The reaction O-Co(C5H5)* + H2S → O-Co(SH)* + CpH (co-reactant's ligand exchange; following O-H* + CoCp2 → O-Co(C5H5)* + CpH; the grafted Co is bonded to one O and one OH of the surface) on α-cristobalite SiO₂(101) with single silanols (one OH per surface Si) at 4.9 per nm² (1.63 nm² cell) was studied in r2SCAN+rVV10 (remark: not checked against measurements; the reference surface isn't in its lowest form), where its E_des (product) equals 1.05 eV.
Within ωB97M-V//r2SCAN+rVV10, the etch step *Ga + *PH2 + HCl(g) → *Ga-Cl + PH3(g) (HCl turning PH2 into PH3; once the site has reacted with 2 HCl) on clean GaP(110) slab (1.25 nm² cell) (remark: not checked against measurements; a better way to the gas may need less) is found to have a reaction energy of the product desorption step of 1.01 eV.
The etch step *AsH2 + *AsH → *As + AsH3(g) (AsH3 forming from AsH2 and a neighbouring AsH; once the site has reacted with 3 HBr) on bare In0.5Ga0.5As(110) (1.46 nm² cell) was studied in rev-vdW-DF2//r2SCAN+rVV10 (remark: not checked against measurements; a better way to the gas may need less; the alloy is an ordered stand-in; the product's form varies between like surfaces), where its energy required to desorb the volatile reaction product equals 0.66 eV.
Within HSE06-D3(BJ)//r2SCAN+rVV10 with a ωB97M-V cluster correction, the etch step (*N)2(*NH)SiCl + HCl(g) + H2O(g) → (*N)(*NH)SiCl2 + *NH + H2O(g) (HCl breaking the Si-N back bond (to *N), with H2O as the proton's relay) on β-Si₃N₄(0001) surface with 6.0 NH₂ groups and 6.0 NH groups per nm² (1.50 nm² cell) (remark: not checked against measurements; a better way to the gas may need less) is found to have an energy required to desorb the volatile reaction product of 0.46 eV.
Within rev-vdW-DF2//r2SCAN+rVV10, the reaction O-H* + HfCl4 → O-HfCl3* + HCl (first ligand exchange) on chlorinated α-Al2O3(0001), with 5.1 terminal Cl and 5.1 bridging OH per nm² (1.37 nm² cell) (remark: not checked against measurements; includes a rearrangement after desorption) is found to have an energy cost of releasing the product molecule from the surface into the gas phase of -0.27 eV.
Within r2SCAN+rVV10, the etch step (*Ge)GeCl3 + Cl(g) → *Ge• + GeCl4(g) (Cl• breaking the last Ge-Ge back bond; once the site has reacted with 2 HCl) on Ge(111) covered by 1 ML H (one per top Ge atom) (1.25 nm² cell) (remark: not checked against measurements; its electronic state is in doubt) is found to have a reaction energy of the product desorption step of 0.37 eV.
The ligand transfer Cl* + HCOOH → HCOO* + HCl, which hands HCOO to a top Hf atom (originally bonded to 4 O and 3 Cl) on Cl-covered monoclinic HfO₂(1̄11), 9.2 Cl atoms/nm² (1.31 nm² cell) was studied in ωB97M-V//r2SCAN+rVV10 (remark: not checked against measurements; a far lower form of the product probably exists; includes a rearrangement after desorption; includes the strain of a crowded layer; the product has a lower form), where its reaction energy of the product desorption step equals -0.42 eV.
Within r2SCAN+rVV10, the etch step (*Ge)2(*SiH)Ge• + Br2(g) → (*Ge)2(*SiH)GeBr + Br(g) (the dangling bond taking Br from Br2) on (2×1)-reconstructed Si₀.₅Ge₀.₅(100) surface with each dimer atom terminated by one hydrogen atom (1.22 nm² cell) (remark: not checked against measurements; one random arrangement of the alloy; other bonds change too; the by-product is still bonded) is found to have an energy required to desorb the volatile reaction product of 1.07 eV.